Crystal; Symmetry; Case; Functional; Remark; Surface formation energy [J/m^2]
RbAg2Cl3(100); Immm, orthorhombic; 8.5 Å film; DFT-LDA; doubtful: it includes the strain energy of another functional's geometry; 0.31
HfAu5; C2/m; (100) surface, 13.2 Å film; r2SCAN meta-GGA; -; 1.12
TaTcIrAl(110); F-43m, cubic; 10.9 Å film; DFT (PBEsol); -; 2.90
InGa4P2As3(100); I-4m2, tetragonal; 4.0 Å film; DFT (PBEsol); -; 0.59
SrMgPd4Sn2(11-20); R-3m, rhombohedral; 9.0 Å film; r2SCAN meta-GGA; -; 0.96
SrGeF6(110); Fm-3m, cubic; 8.9 Å film; r2SCAN meta-GGA; -; 0.60
Cs2PdH4(100); P42/mnm, tetragonal; 6.1 Å film; WC; -; 0.18
BaAu2BiSb(100); P4/nmm, tetragonal; 7.4 Å film; DFT-LDA; -; 0.78
Zr2Ta3Si4(010); P21/c, monoclinic; 10.2 Å film; vdW-DF3-opt1; doubtful: it includes the strain energy of another functional's geometry; 2.75
V5W4Cr; P4/mmm; (110) surface, 6.4 Å film; DFT (PBEsol); -; 3.27
ScPd(110); Cmcm, orthorhombic; 9.4 Å film; PET-OMat-S (machine-learned potential); -; 1.27
Sc2ZnAl2(100); P4/mbm, tetragonal; 9.8 Å film; HSE06 hybrid DFT; doubtful: it includes the strain energy of another functional's geometry; 1.59
LaZnAsN(11-20); R3m, rhombohedral; 7.9 Å film; HSE06 hybrid DFT; doubtful: it includes the strain energy of another functional's geometry; 0.75
Co4PdNi(110); Amm2, orthorhombic; 6.4 Å film; AM05; doubtful: it includes the strain energy of another functional's geometry; 2.81
V3P; I-4; (100) surface, 11.6 Å film; HSE12s; doubtful: it includes the strain energy of another functional's geometry; 2.62
CaFe2SiP(100); I4mm, tetragonal; 5.8 Å film; WC; doubtful: it includes the strain energy of another functional's geometry; 2.07
SrCaAuN; Cmcm; (110) surface, 10.8 Å film; HISS; doubtful: it includes the strain energy of another functional's geometry; 1.09
anti-NiAs-type RhB(10-10); -; 11.6 Å film; r²SCAN+rVV10; doubtful: it includes the strain energy of another functional's geometry; 2.91
MgYAl4(100); Immm, orthorhombic; 6.7 Å film; PET-OMAD-S (machine-learned potential); -; 1.08
Ca2PbBr6(10-11); P-31m, trigonal; 9.0 Å film; PBEsol+D3(BJ); doubtful: it includes the strain energy of another functional's geometry; 0.34
SrAu6Si; R-3m; (10-10) surface, 9.7 Å film; HSEsol; doubtful: it includes the strain energy of another functional's geometry; 0.62
TaMo10(100); C2/m, monoclinic; 5.6 Å film; DFT (PBEsol); -; 3.64
NbRu3; P63/mmc; (0001) surface, 8.7 Å film; SevenNet-l3i5 (machine-learned potential); -; 1.84
Y5Sc4In4(101); I4/m, tetragonal; 4.4 Å film; vdW-DF3-opt1; doubtful: it includes the strain energy of another functional's geometry; 1.33